First-principles data

## PaAgRbTe3 in P21/m
r2SCAN+rVV10 results
Ag–Te nearest-neighbor distance: 2.85 Å
Pa–Te nearest-neighbor distance: 3.01 Å
Rb–Te nearest-neighbor distance: 3.64 Å

## Al3Pt4ScLa2 in P-4m2
r2SCAN results
Pt–Al nearest-neighbor distance: 2.52 Å
Sc–Pt nearest-neighbor distance: 2.67 Å
La–Pt nearest-neighbor distance: 3.32 Å

## Co3SrSi2 in P6/mmm
r2SCAN results
Co–Si nearest-neighbor distance: 2.30 Å
Sr–Si nearest-neighbor distance: 3.13 Å

## HgEu3O in Pm-3m
r2SCAN+rVV10 results
Eu–O nearest-neighbor distance: 2.48 Å
Eu–Hg nearest-neighbor distance: 3.51 Å

## Ca2Pd4P3 in I-4m2
r2SCAN results
Pd–P nearest-neighbor distance: 2.29 Å
Ca–P nearest-neighbor distance: 3.09 Å

## La2CoRh4P3 in P-4m2
r2SCAN results
Rh–P nearest-neighbor distance: 2.38 Å
Co–Rh nearest-neighbor distance: 2.41 Å
La–P nearest-neighbor distance: 3.16 Å

## GeAsP in P1
r2SCAN+rVV10 results
nearest-neighbour P–P distance: 2.20 Å
Ge–P nearest-neighbor distance: 2.32 Å
As–P nearest-neighbor distance: 2.37 Å

## Ti2Zr4C3S3 in C2/c
r2SCAN results
Ti–C nearest-neighbor distance: 2.19 Å
Zr–C nearest-neighbor distance: 2.29 Å
Ti–S nearest-neighbor distance: 2.62 Å